Computed values

SrMg₃C₈ in Cm by HSE06 (remark: doubtful: the cell and its end members may not have kept one structure) → MgC₂–SrC₂ mixing energy (C2/m endmembers as reference) 68.34 meV atom⁻¹
SrMgC₄ in C2/m by RPA@r2SCAN (remark: doubtful: the cell and its end members may not have kept one structure) → MgC₂–SrC₂ mixing energy (C2/m endmembers as reference) -4.336 meV atom⁻¹